| compound | space group | system | functional | remark | result |
|---|---|---|---|---|---|
| NbS$_{3}$TeW | Pmm2, orthorhombic | +0.8% axial strain in the [001] direction | PBE+D3(BJ) | - | a-axis length 3.288 angstrom; b-axis lattice constant 12.56 angstrom; unit cell dimension c 5.714 angstrom; mass density 7.041 g cm⁻³; ⟨d$_{NN}$⟩ 2.476 angstrom; smallest first-neighbour distance of tellurium 2.721 angstrom |
| CdI$_{4}$Mg | - | two-dimensional crystal | PBE0 | - | calculated lowest direct band-gap energy E$_{dir}$ 4.303 eV |
| β-As$_{2}$Ni | - | - | PBEsol | without LO-TO splitting | highest-frequency Γ mode without LO–TO splitting 296 1/cm |
| AlAsP$_{2}$Sb$_{2}$ | P3m1, trigonal | - | PBE | without LO-TO splitting | highest-frequency Γ mode without LO–TO splitting 481 1/cm |